DFT-r2SCAN predicts that trigonal CuMnLi₁₄O₉ in P3 (+3% biaxial (0001) strain at constant perpendicular cell length) has a mean nearest-neighbour distance of 1.939 Å and a maximum first-shell Li–neighbour separation r_max of 2.554 Å. r2SCAN+D3(BJ) predicts that stibnite diantimony trisulfide in Pnma (+1.5% biaxial (100) strain at constant perpendicular cell length) has a mean nearest-neighbour distance of 2.503 Å, a minimum first-shell coordination distance d_min of S of 2.463 Å and a maximum first-shell S–neighbour separation r_max of 2.690 Å. r2SCAN+D3(BJ) gives trigonal Sn₃Ta₂Te₁₀ in P3̄m1 (+3% biaxial (0001) strain at constant perpendicular cell length) a mean nearest-neighbour distance of 2.913 Å, a minimum first-shell coordination distance d_min of Te of 2.868 Å and a maximum first-shell Te–neighbour separation r_max of 2.946 Å. DFT-r2SCAN gives PdNi2InSb in P3m1 (+3% biaxial strain in the (0001) plane, other dimensions held) a mean nearest-neighbour distance of 2.580 Å, a minimum first-shell coordination distance d_min of In of 2.640 Å and a maximum first-shell In–neighbour separation r_max of 2.876 Å. DFT-r2SCAN predicts that monoclinic NbTaN in Cm (+1.5% biaxial (001) strain at constant perpendicular cell length) has a mean nearest-neighbour distance of 2.172 Å, a minimum first-shell coordination distance d_min of Ta of 2.159 Å and a maximum first-shell Ta–neighbour separation r_max of 2.181 Å. DFT-HSE06 predicts that monoclinic In₂Al₆As₆BiSb in Cm (strained +1.5% in shear between [100] and [010]) has a mean nearest-neighbour distance of 2.515 Å, a minimum first-shell coordination distance d_min of As of 2.451 Å and a maximum first-shell As–neighbour separation r_max of 2.651 Å. DFT-r2SCAN gives monoclinic SnV₃O₈ in P2 (+2.25% biaxial (100) strain at constant perpendicular cell length) a mean nearest-neighbour distance of 1.880 Å, a minimum first-shell coordination distance d_min of V of 1.825 Å and a maximum first-shell V–neighbour separation r_max of 2.149 Å. DFT-PBEsol predicts that cubic TiY₃N in Pm3̄m (remark: doubtful) has a mean nearest-neighbour distance of 2.587 Å and a mean Ti-site bond distance (CN = 12) of 3.378 Å. DFT-r2SCAN predicts that VGaO3 in R3c (on the lattice of AlGaO3) has a mean nearest-neighbour distance of 1.877 Å and a mean V-site bond distance (CN = 6) of 1.962 Å. HSE06+D3 predicts that C4H3OsO4P in Cc (on the lattice of C4H3FeO4P) has a mean nearest-neighbour distance of 1.286 Å and a mean Os-site bond distance (CN = 4) of 1.921 Å. DFT-HSE06 predicts that monoclinic CuLiRbAs in P2₁/m (+3% biaxial (001) strain at constant perpendicular cell length) has a mean nearest-neighbour distance of 2.692 Å, a minimum first-shell coordination distance d_min of Rb of 3.414 Å and a maximum first-shell Rb–neighbour separation r_max of 4.402 Å. DFT-HSE06 predicts that monoclinic C₄H₇I₂NTe₂ in Cc (uniaxial [001] strain of +3.6%, laterally clamped) has a mean nearest-neighbour distance of 1.479 Å and a minimum first-shell coordination distance d_min of I of 2.780 Å.